According to r2SCAN+rVV10, magnesium aluminate spinel (Fd-3m, #227) has a longitudinal sound speed of 9.80 km s⁻¹, a shear wave velocity of 5.45 km s⁻¹ and a T<sub>Debye</sub> of 843 K. As measured, MgAl2O4 (Fd-3m) has a longitudinal speed of sound of 9.93 km/s (spinel, isotropic polycrystalline average), a transverse speed of sound of 5.502 km/s (spinel, single crystal, 298 K, natural ordered spinel, isotropic average from single-crystal elastic constants, resonant ultrasound) and a Debye temperature of 863 K (298 K, from elastic constants). According to vdW-DF3-opt2, cesium tetrachlorocuprate (Pnma, #62) has a longitudinal sound speed of 2.56 km s⁻¹, a shear wave velocity of 1.24 km s⁻¹ and a T<sub>Debye</sub> of 129 K. According to LAK, TiRh3 (Pm-3m) has a longitudinal sound speed of 6.12 km s⁻¹, a shear wave velocity of 3.48 km s⁻¹ and a T<sub>Debye</sub> of 468 K. Experimentally, it has a Debye temperature of 526 K (calorimetric). At the PBE+D3 level, orthorhombic tin monosulfide (Pnma, #62) shows a longitudinal sound speed of 3.62 km s⁻¹, a shear wave velocity of 2.14 km s⁻¹ and a T<sub>Debye</sub> of 241 K. Experimentally, SnS (Pnma) has a longitudinal speed of sound of 3.715 km/s (ultrasonic pulse echo), a transverse speed of sound of 1701 m/s, or 1.701 km/s (ultrasonic pulse echo) and a Debye temperature of 190 K (effective lattice temperature seen by Sn, high-temperature region, 119Sn Mössbauer recoil-free fraction).